Q: What does rev-vdW-DF2 on r2SCAN+rVV10 geometries give for one zinc atom on an unsupported GaS monolayer with one sulfur vacancy on the upper side (remark: the same calculation in r2SCAN+rVV10 missed its lab check; may not be converged; a lower state that displaces an atom of the sheet isn't counted)?
A: The adsorption energy at the most stable site, relative to the isolated atom (positive = bound) is -0.34 eV and the energy at the most stable site relative to an adatom on the pristine sheet is 0.45 eV.

Q: What does HSE06 on r2SCAN geometries give for germanium (space group Fd-3m) substitutionally doped with sulfur to 6.8×10²⁰ atoms/cm³ (1.56 atomic percent) (periodically repeated neutral dopants, lattice constants fixed at the undoped r2SCAN values, no SOC, L-point conduction band edge) (remark: not checked against measurements; its carriers are neither clearly free nor bound)?
A: The position of the Γ conduction-band minimum relative to E_c before doping is -0.042 eV and the energy of the conduction-band valley 0.81 of the way from the zone centre to X in the undoped crystal, measured from the conduction-band edge is 0.322 eV.

Q: What does G0W0@ωB97X-D3(BJ)//ωB97X-D3(BJ) give for gaseous MoO2Cl(NEt2) (name: chloro(diethylamido)dioxomolybdenum) (remark: not checked against measurements)?
A: The binding energy of occupied level 7, counted from the highest, with levels of like energy grouped is 13.2 eV, the binding energy of occupied level 8, counted from the highest, with levels of like energy grouped is 13.5 eV, the binding energy of occupied level 9, counted from the highest, with levels of like energy grouped is 13.8 eV, the binding energy of occupied level 10, counted from the highest, with levels of like energy grouped is 13.9 eV, the binding energy of occupied level 11, counted from the highest, with levels of like energy grouped is 14.0 eV and the binding energy of occupied level 12, counted from the highest, with levels of like energy grouped is 14.1 eV.

Q: What does transition-state theory with Eckart tunneling on ωB97M-V//ωB97X-D3(BJ) give for the gas-phase protonolysis Al(CH3CH(CH3)O)(CH3)2 + HI → Al(CH3CH(CH3)O)(CH3)I + CH4 (remark: this method missed its lab check on rates)?
A: The log₁₀ reaction probability per collision (100 °C, high-pressure limit) is -7.6, the log₁₀ reaction probability per collision (200 °C, high-pressure limit) is -7.0, the log₁₀ reaction probability per collision (300 °C, high-pressure limit) is -6.6 and the log₁₀ reaction probability per collision (400 °C, high-pressure limit) is -6.3.

Task: estimate the rev-vdW-DF2 result for Rh(CH2CHCH2)2 adsorbed on Rh(111) precovered with 3.8 I per nm² (1.57 nm² cell).
Answer: shortest bond between an Rh atom of the adsorbate and an Rh atom of the surface 2.56 angstrom, smallest bond length between C of the adsorbate and Rh of the surface 2.11 angstrom, r_max(Rh–C), adsorbate-internal bonds 2.17 angstrom and d_max(C-C) within the adsorbate 1.47 angstrom

Q: What does RPBE//rev-vdW-DF2 give for CNH on θ-CuAl2(101), Al/Cu termination (remark: the same calculation in rev-vdW-DF2 missed its lab check)?
A: The ΔE_form with CH4, NH3 and H2 gases as the energy reference is 2.93 eV.

Q: What does HSE06-D3(BJ)//r2SCAN+rVV10 give for the etch step (*Si)(*SiH)2Si• + PF5(g) → (*Si)(*SiH)2SiF + PF4(g) (the dangling bond taking F from PF5) on Si(110):H (1 H per top Si) (lateral cell size: 1.25 nm²) (remark: its k-points omit Γ, so the gap may be too wide)?
A: The E_LUMO of the reacted slab (E_vac = 0, any gas product removed) is -3.18 eV.

Task: estimate the r2SCAN ΔSCF on r2SCAN+rVV10 geometries result for a surface Cu atom (bonded to O, and to C of the adsorbate; 0.7 Å below the adsorbate-free surface's top heavy atom) beside reacted SiMe3Cl (split into C3H9Si (on Cu and O) and Cl (on Cu)) on clean Cu2O(111) slab (at a coverage of 0.81/nm²) (remark: its lab check passed, but had no case like this; another termination may be more stable; the surface is metastable, as it has a lower form; includes a rearrangement of the slab; other products may be lower; less sure for a transition metal in a compound).
Answer: copper 2p3/2 core-electron binding energy shift (ΔCEBE) from the same level in the substrate 0.38 eV, initial-state contribution to the substrate-referenced copper 2p3/2 binding-energy shift -0.41 eV and Cu 2p3/2 XPS shift due to final-state effects, measured from the substrate's own peak 0.79 eV

Task: estimate the HSE06 on r2SCAN geometries result for an O atom (of a hydroxyl; neighbours Ga at 1.94 Å (which has 4 O), Zn at 2.11 Å (4 O), Zn at 2.14 Å (4 O); H at 0.974 Å; 0.97 Å from the defect) at interstitial H (charge +1; as a hydroxyl; nearest metals Ga at 2.4 Å, Zn at 2.5 Å, Zn at 2.6 Å, Ga at 2.8 Å and Ga at 3.1 Å) in amorphous Ga-Zn oxide (Ga:Zn = 2:1) (remark: such values missed their lab check; a learned potential made the glass).
Answer: ¹⁷O QCC (C_Q) -5.43 MHz and quadrupolar asymmetry parameter η_Q 0.51

Task: estimate the HSE06 on r2SCAN geometries result for a Zn atom (bonded to 4 O; to 5 O without the defect; 2.61 Å from the defect) at an O vacancy (charge 0; the missing O was bonded to 2 In, 1 Ga and 1 Zn; nearest metals In at 1.4 Å, Ga at 1.7 Å, In at 2.5 Å, Zn at 2.6 Å and In at 3.5 Å) in amorphous In-Ga-Zn-O (In:Ga:Zn = 10:1:1) (remark: such values missed their lab check; a learned potential made the glass).
Answer: ⁶⁷Zn quadrupole coupling constant (C_Q) -22.3 MHz

Q: What does r²SCAN give for Si on La's site next to interstitial H in hexagonal La2O3 (P-3m1) (charge 0) (remark: such values missed their lab check)?
A: The initial-state O 1s core-level shift (CLS) in binding energy vs. pristine bulk, mean over 2 atoms 4.2 Å from the defect centre is 0.00 eV, the initial-state O 1s core-level shift ΔE_B with respect to the perfect crystal for the atom at 4.9 Å from the defect centre is 0.05 eV and the initial-state O 1s core-level shift ΔE_B with respect to the perfect crystal for the atom at 5.5 Å from the defect centre is -0.32 eV.

Q: What does optB88-vdW//rev-vdW-DF2 give for Ni(EtCp)2 adsorbed on Al/Ni-terminated NiAl(110) precovered with 1.8 CH3CH(CH2)CH3 per nm² (1.64 nm² cell) (remark: the same calculation in rev-vdW-DF2 missed its lab check on clean surfaces; it binds differently on the clean surface)?
A: The ΔE_ads relative to the clean surface (positive = weaker adsorption) is -0.32 eV.

Q: What does r2SCAN+rVV10//rev-vdW-DF2 give for HI* dissociation into H* and I* on PF3-covered Ir(111) (PF3 coverage 2.9 nm⁻²) (periodic surface cell of 1.03 square nanometres) (remark: the same calculation in rev-vdW-DF2 missed its lab check on clean surfaces' barriers; the saddle is mainly another motion than the bond's breaking)?
A: The activation energy from the adsorbed reactant is 0.07 eV and the reverse activation energy relative to the separately adsorbed products is 1.95 eV.

Task: estimate the RPBE result for ordered Ag-for-Mo substitution (1 per 16 Mo sites) in Mo (Im-3m, #229) (neutral Mo15Ag supercell, space group Pm-3m, uniaxial tension along [100], transverse stresses relaxed) (remark: not checked against measurements; earlier instabilities weren't tested).
Answer: ideal tensile strength σ_ideal at the first Cauchy stress maximum 19.8 GPa, engineering tensile strain at peak stress 11.2 % and solute-induced relative change in the host's ideal strength in tension -27.8 %

Task: estimate the HSE06 result for Zn on Al's site near the interface of amorphous Al2O3 on amorphous In3GaZn2O8 (0.7 Å into the amorphous Al2O3 from interface 2, at a site bonded to 5 O) (remark: one site in one model).
Answer: total spin moment in charge state -1 0.00 μB, minimum bond length at the Zn atom (Zn–O bond), charge state -1 1.938 angstrom and intrinsic atomic orbital (IAO) partial charge of Zn in charge state -1 1.55 e

Q: What does ωB97M-V//ωB97X-D3(BJ) give for the homogeneous gas reaction in which Pt(CH3)2(CO) oxidatively adds SiH2Cl2 to afford Pt(SiH2Cl)(CH3)2Cl(CO)?
A: The Eckart tunnelling correction κ for the highest-energy TS at 100 °C is 1, the Eckart tunnelling correction κ for the highest-energy TS at 200 °C is 1, the Eckart tunnelling correction κ for the highest-energy TS at 300 °C is 1 and the Eckart tunnelling correction κ for the highest-energy TS at 400 °C is 1.

Q: What does PBEsol ΔSCF on r2SCAN+rVV10 geometries give for a C atom (in C5H14NOSn; bonded to H, 2 C and Sn) of the adsorbed product of the step O-Sn(iPr)(NMe2)2* + H2O → O-Sn(iPr)(NMe2)(OH)* + HNMe2 (earlier: Sn(iPr)(NMe2)3 binds at O-H and loses NMe2 as HNMe2) on (0001) face of wurtzite-structure ZnO after hydroxylation, carrying 5.6 OH bridges per nm² (at a coverage of 0.92/nm²) (remark: its lab check passed, but had no case like this; the slab has an unscreened polarization field; the slab's own field lowers the top's lines by roughly 0.2 eV against the substrate's; the product may have lower forms)?
A: The C 1s core-level binding energy (CLBE, from the surface's pre-adsorption vacuum level, aligned to one measured peak) is 287.90 eV.

Q: What does PBEsol give for the band of the antisymmetric C-H stretch of CH3 bonded to C (mixed with the antisymmetric C-H stretch of CH3 bonded to N; 3 modes per cell) at the reacting site before the step (O)2Hf(NEtMe)2* + H2O → (O)2Hf(NEtMe)(OH)* + HNEtMe (earlier: Hf(NEtMe)4 binds at O-H and loses NEtMe as HNEtMe, then the grafted group loses NEtMe as HNEtMe to another O-H) on amorphous SiO2 with 4.1 OH per nm² (1.5 nm² cell) (remark: such values missed their lab check in r2SCAN+rVV10; one small patch, and a learned potential made the glass)?
A: The intensity-weighted mean harmonic frequency is 3038 1/cm.

Task: estimate the PBEsol on r2SCAN geometries result for Ta_i in amorphous Ru50Ti50 (initially placed in the largest voids and relaxed, averaged over sites) (remark: the same calculation in r2SCAN missed its lab check; a learned potential made the glass; single hops understate the barrier to diffusion).
Answer: minimum migration energy for one hop 1.10 eV

Task: estimate the rev-vdW-DF2 result for an ordered monolayer of the carboxylic acid C13H10O2 (R-COOH → RCOO* + H*, R = biphenyl-4-yl, H* on a surface anion) on bare TiO2(110) in the rutile structure (coverage 3.49 molecules nm⁻², 2 per surface cell) (remark: sensitive to the slab's thickness).
Answer: avg. no. of bonds to substrate 1.5 per molecule and mean bond length between adsorbate O and surface Ti 2.03 angstrom

Q: What does PBEsol give for O solute at the Σ5(310)[001] STGB in fcc Au (one impurity atom per 0.54 nm²) (remark: the same calculation in r2SCAN missed its lab check; may depend strongly on the coverage)?
A: The E_seg at the most stable segregation site, relative to an interstitial site in bulk Au (negative if bound) is -0.85 eV.

Q: What does a mean-field microkinetic model on RPBE//rev-vdW-DF2 (worse than guessing on published processes) give for thermal ALD, film: CoSi, starting surface: CoSi(100), mixed Co/Si termination, pulse sequence: Co2(CO)8, SiH3N(CH3)2 (doses: 10 Pa for 2 s then 100 Pa for 10 s, with 5 s purges) (remark: this model missed its lab check; growth from the precursor alone may be false; the model has no sink for the precursor's carbon, so any that stays limits growth; saturation is unsure, as dense layers rebuild the surface; no growth of CoSi, with solid C favoured; that may be false, as this functional puts deposition too far uphill; a gap in growth may be false, as a full layer can jam in the model)?
A: The net areal density of Co atoms added per cycle at 100 °C is 0.075 atoms/nm² and the net areal density of Si atoms added per cycle at 100 °C is 0.15 atoms/nm².

Task: estimate the r2SCAN + T-matrix and Boltzmann transport result for a Ni atom occupying an Al lattice site in zinc blende AlAs (F-43m, #216) (charge q = 0, 2S = 3, n_def = 1×10²⁰ cm⁻³) (remark: this method missed its lab check; leaves out scattering by the defect's spin or reorientation).
Answer: κ_L reduction at 300 K 43 % and 300 K thermal resistivity rise due to defects 7.5 m K/kW

Task: estimate the harmonic transition-state theory on r2SCAN+rVV10//rev-vdW-DF2 result for the reaction Al(CH3)3* → Al(CH3)2* + CH3* on the Al/Sc termination of Al3Sc(111) precovered by acac at 2.5 per nm² (2.03 nm² cell, acac: acetylacetonate) (remark: the same calculation in rev-vdW-DF2 missed its lab check on clean surfaces' barriers; the layer rearranges into a higher form than its reference, and a lower one may exist).
Answer: base-10 logarithm of the forward reaction rate constant in s⁻¹ at 200 °C 6.5, base-10 logarithm of the forward reaction rate constant in s⁻¹ at 300 °C 7.6, base-10 logarithm of the forward reaction rate constant in s⁻¹ at 400 °C 8.3, log₁₀(k_−1/s⁻¹), reverse step, per site with θ = 1 for each reacting adsorbate, T = 300 °C 4.4 and log10 of the reactive sticking probability at 300 °C, assuming no blocking by the layer -3.5

Task: estimate the r2SCAN on r2SCAN+rVV10 geometries result for a surface Ta atom (bonded to 5 N, and to Si of the adsorbate; 0.6 Å below the adsorbate-free surface's top heavy atom) beside intact adsorbed Si2Cl6 on distorted, bare (100) slab of cubic TaN (at a coverage of 0.65/nm²) (remark: the thin slab distorts; the surface is metastable, as it has a lower form; partly dissociated, with a bond stretched by over 18%).
Answer: initial-state Bader charge of Ta (no core hole) 1.71 e and Bader charge on Ta in the core-hole state, including the charge of the hole 1.19 e

Q: What does HSE06 give for Ni in an interstitial position in corundum (Al2O3) (spin magnetic moments of 2 and 1 μB in charge states +2 and +1, respectively) (remark: such energies were too low in their lab check)?
A: The vertical transition energy for radiative electron capture, initial charge state +2 is 2.11 eV, the vertical photoionization energy for electron emission from charge state +1 is 5.16 eV, the E_em for hole capture at q = +1 (vertical, if radiative) is 2.95 eV and the vertical optical ionization energy, hole to the valence band, initial charge state +2 is 6.01 eV.

Task: estimate the r²SCAN result for an In atom (with a share of the trapped electrons; neighbours O at 2.10, 2.25, 2.26 and 2.44 Å; nearest metal In at 3.04 Å; 1.68 Å from the defect) at an O vacancy (charge 0; the missing O was bonded to 4 In; nearest metals In at 1.7 Å, In at 2.3 Å, In at 2.6 Å, In at 2.7 Å and Ga at 2.9 Å) in amorphous In-Ga oxide (In:Ga = 3:1) (remark: a learned potential made the glass; it may ionize in a larger cell).
Answer: s-electron gain inside the atomic sphere vs. the same atom with no defect 0.18

Task: estimate the LDA result for wurtzite ZnO with Na on 8.33% of the cation sites and Sc on 8.33% of the cation sites (stress-free, one quasi-random Zn40Na4Sc4O48 cell) (remark: not checked against measurements).
Answer: static relative permittivity ε_r normal to c at constant strain 9.00 and clamped static relative permittivity along the c axis 10.56

Q: What does PBEsol on r2SCAN+rVV10 geometries give for an unsupported 6-cation-layer ZrO2 (-111) slab cleaved from the monoclinic P21/c phase (clean film with 2 In on the Zr sublattice and 1 O vacancy per cell (A = 44 Å²), In in the cation layer nearest the vacuum) (remark: not checked against measurements)?
A: The solution energy per In, taking up bixbyite In2O3 and giving off monoclinic ZrO2 is 0.166 eV per In and the change in E_vac(dopant side) − E_vac(far side) due to doping is -0.44 eV.

Task: estimate the TASK on r2SCAN geometries result for copper-doped ZnTe (F-43m) with a dopant concentration of 5.6×10²⁰ atoms/cm³ (3.12% of the zinc replaced) (neutral dopants in a periodic supercell, lattice constants fixed at the undoped r2SCAN+rVV10 values, without SOC) (remark: not checked against measurements).
Answer: mean energy of the minority-spin Cu d level in the valence band (above the valence band edge) -0.31 eV, bottom of the minority-spin Cu d level in the valence band (above the valence band edge) -0.63 eV, top of the minority-spin Cu d level in the valence band (above the valence band edge) -0.170 eV, filling of the minority-spin Cu d level in the valence band 97 % and share on Cu of the minority-spin Cu d level in the valence band 36 %

Task: estimate the r2SCAN ΔSCF on HSE06 geometries result for a Si atom (bonded to 3 O at 1.60 to 1.62 Å and 1 Br at 2.20 Å; bonded to the added Br; 3.2 Å into the amorphous SiO2 from the interface) at a Si dangling bond (backed by three O) with added Br (charge 0; 2.9 Å into the amorphous SiO2 from the interface) in a stack of (001)Si/SiO2 structure (remark: atoms' shifts narrowly missed their lab check; one small model of the interface; the frozen core made Si's shifts 12% too large in test molecules; includes this model's interface dipole).
Answer: Si 2p binding energy shift with respect to the average in the interior of defect-free silicon 4.17 eV

Q: What does RPBE give for BeO (P6_3mc, #186) (WZ, (10-10)[-12-10] shear loading, other σ_ij = 0)?
A: The true shear stress at a shear strain of 1.4% is 2.10 GPa, the true shear stress at a shear strain of 3.5% is 5.22 GPa, the true shear stress at a shear strain of 7% is 10.2 GPa, the true shear stress at a shear strain of 10.5% is 14.7 GPa, the true shear stress at a shear strain of 14% is 18.6 GPa and the true shear stress at a shear strain of 17.5% is 21.7 GPa.